DFT results

We ran rSCAN on ordered ScAl0.5Ga0.5O3 [Cm, monoclinic] (+1.2% biaxial strain parallel to (010)) and found that its electron effective mass is 0.59 electron masses.
When BiNbC2 [P63mc, hexagonal] is calculated with r²SCAN+D3(BJ), the calculated band gap is 0.56 eV.
When ordered Ge0.5SiSn0.5C [P3m1, trigonal] is calculated with RPBE (remark: doubtful: it includes the strain energy of another functional's geometry), the formation energy is 0.48 eV per atom.
Measurements on Fe (Im-3m) find a longitudinal speed of sound of 5900 m/s (typical value). Measurements on Fe (phase not stated) find a transverse speed of sound of 3240 m/s (Armco iron (commercially pure)). Measurements on Fe (α, Im-3m) find a Debye temperature of 460 K (calorimetric, specific heat). We ran MACE-MPA-0 (machine-learned potential) on Fe [Fm-3m, cubic] and found that its longitudinal speed of sound in a polycrystal is 4.272 km/s, its transverse speed of sound in a polycrystal is 2.897 km/s and its elastic Debye temperature is 432.5 K.
We ran PBE on CuGaPCl [R3m, rhombohedral] (under uniaxial strain of +4.5% in the [0001] direction) and found that its lattice constant a is 3.847 Å, its lattice constant c is 20.25 Å, its density is 3.833 g/cm³, its mean distance to the nearest neighbour is 2.324 Å, its shortest distance from P to its first shell of neighbours is 2.217 Å and its longest distance from P to its first shell of neighbours is 2.330 Å.
We ran PBEsol on ordered Ba0.5Sr0.5Mo0.5W0.5O4 [I-4, tetragonal] (lattice fixed to that of BaCaMoWO8) (remark: doubtful) and found that its hole mass (harmonic mean over directions) is 2.534 m_e.
We ran PBEsol+D3 on InAs (-3% biaxial strain parallel to (001)) and found that its lowest optical phonon at the zone centre (negative if imaginary) is 223.1 cm⁻¹.
When ordered Mg0.5Cd0.25Zn0.25S [P3m1, trigonal] is calculated with PET-OMAD-S+D3(BJ) (machine-learned potential), the shear modulus (Hill average) is 18.20 GPa, the Young's modulus (Hill average) is 49.91 GPa, the elastic constant C11 is 90.02 GPa, the elastic constant C12 is 54.39 GPa, the elastic constant C13 is 47.12 GPa and the elastic constant C33 is 105.9 GPa.